First-principles data

* As2 Ca1 Pd2(001) surface (space group I4/mmm), terminated by half a plane of Ca, with As beneath: r²SCAN surface energy σ 0.9 J/m²
* Ge2 Na1 O6 V1(110) surface (space group C2/c), O-terminated, with VO beneath: r²SCAN+U surface energy σ 0.9 J/m²
* PX-phase PbTiO3(110) surface, Pb-terminated, with O beneath: r²SCAN surface energy σ 0.4 J/m²
* B2 Ba1 Mo1 O6(100) surface (space group P-1), terminated by half a plane of O, with B, O, half a plane of O and BaMo beneath: r²SCAN+U surface energy σ 0.8 J/m²